First-principles data

We ran PBE0-D3(BJ) on gaseous SiF3(hfac) (hfac: hexafluoroacetylacetonato) and found that its shortest Si-F distance, centre to ligand is 1.579 angstrom, its maximum centre–ligand Si–F bond distance is 1.592 angstrom, its shortest Si-O distance, centre to ligand is 1.699 angstrom, its maximum centre–ligand Si–O bond distance is 2.020 angstrom, its IAO atomic charge at the Si center is 2.02 e and its QTAIM charge on the central Si is 3.34 e.
When gaseous SiF3(OiPr)⁺ (doublet, cation of: trifluoro(isopropoxy)silane) is calculated with ωB97X-D3(BJ), the shortest distance from the central silicon atom to a ligand fluorine atom is 1.548 angstrom, the longest centre–ligand distance r_max(Si–F) is 1.562 angstrom, the distance between the silicon and oxygen atoms is 1.693 angstrom, the F-Si-F bond angle (min.) is 112 °, the maximum bond angle θ(F-Si-F) is 113 ° and the smallest angle between Si–F and Si–O bonds at the same Si atom is 105 °.
We ran ωB97X-D3(BJ) on gaseous SiF3(NEt2)⁻ (doublet, anion of: (diethylamino)trifluorosilane) (remark: the ion is at best metastable) and found that its shortest distance from the central silicon atom to a ligand fluorine atom is 1.655 angstrom, its longest centre–ligand distance r_max(Si–F) is 1.705 angstrom, its distance between the silicon and nitrogen atoms is 1.759 angstrom, its F-Si-F bond angle (min.) is 93 °, its maximum bond angle θ(F-Si-F) is 166 ° and its smallest angle between Si–F and Si–N bonds at the same Si atom is 95 °.
When gaseous SiF2(NH2)⁻ (singlet, anion of: amidodifluorosilicon) is calculated with ωB97X-D3(BJ), the shortest distance from the central silicon atom to a ligand fluorine atom is 1.683 angstrom, the longest centre–ligand distance r_max(Si–F) is 1.696 angstrom, the distance between the silicon and nitrogen atoms is 1.797 angstrom, the θ_F-Si-F is 95 °, the smallest angle between Si–F and Si–N bonds at the same Si atom is 97 ° and the largest F–Si–N bond angle is 100 °.
We ran ωB97X-D3(BJ) on gaseous SiF3Cl⁻ (doublet, anion of: chlorotrifluorosilane) and found that its shortest distance from the central silicon atom to a ligand fluorine atom is 1.630 angstrom, its longest centre–ligand distance r_max(Si–F) is 1.672 angstrom, its distance between the silicon and chlorine atoms is 2.318 angstrom, its smallest angle between Si–Cl and Si–F bonds at the same Si atom is 94 °, its largest Cl–Si–F bond angle is 163 ° and its F-Si-F bond angle (min.) is 97 °.
We ran ωB97X-D3(BJ) on gaseous SiF2(NHMe)⁻ (singlet, anion of: difluoro(methylamido)silicon) and found that its shortest distance from the central silicon atom to a ligand fluorine atom is 1.686 angstrom, its longest centre–ligand distance r_max(Si–F) is 1.697 angstrom, its distance between the silicon and nitrogen atoms is 1.790 angstrom, its θ_F-Si-F is 95 °, its smallest angle between Si–F and Si–N bonds at the same Si atom is 97 ° and its largest F–Si–N bond angle is 100 °.
We ran ωB97X-D3(BJ) on gaseous SiF3(OtBu)⁻ (doublet, in loosely held pieces, anion of: (tert-butoxy)trifluorosilane) and found that its shortest Si–F interatomic distance is 1.625 angstrom and its distance between the silicon and oxygen atoms is 1.537 angstrom.
We ran ωB97X-D3(BJ) on gaseous SiF3(O2CH)⁻ (doublet, anion of: trifluoro(formato)silane) and found that its shortest distance from the central silicon atom to a ligand fluorine atom is 1.626 angstrom, its longest centre–ligand distance r_max(Si–F) is 1.654 angstrom, its shortest distance from the central silicon atom to a ligand oxygen atom is 1.716 angstrom, its longest centre–ligand distance r_max(Si–O) is 1.813 angstrom, its F-Si-F bond angle (min.) is 94 ° and its maximum bond angle θ(F-Si-F) is 110 °.